Compound & Symmetry & Method & Remark & Pugh's ductility index (B/G) & Longitudinal wave velocity [km s⁻¹] & S-wave velocity V$_S$ [km s⁻¹] & Mean acoustic wave velocity [km s⁻¹] & Debye temperature (Θ$_D$) [K] & Minimum lattice thermal conductivity [W/(m·K)] \\
\hline
Al$_2$Pd$_8$Ta & Immm, No. 71 & r²SCAN & metallic, and in good metals electrons carry most of the heat & 2.58 & 5.03 & 2.54 & 2.85 & 343 & 0.92 \\